1. free-standing HfO$_{2}$ slab (parent phase: tetragonal P42/nmc, orientation: (001), cation layers: 2), indexed with a = 3.6 Å, b = 3.6 Å, c = 5.2 Å, coverage of 2 H$_{2}$O per 25 Å² on each surface: r2SCAN+rVV10 (remark: not checked against measurements; it may have no barrier to the lower form; only metastable) polar displacement of the cations relative to the anions in the film's middle (in-plane magnitude) 0.046 Å, polar displacement of the cations relative to the anions in the film's middle (out-of-plane magnitude) 0.013 Å